At the HSE06 level, Ag3 Gd3 Ge2 Si1 in P-6, No. 174 (remark: doubtful: it includes the strain energy of another functional's geometry) shows an energy relative to the composition-weighted average of GdAgSi and GdAgGe in their P-62m forms of -0.189 meV per atom.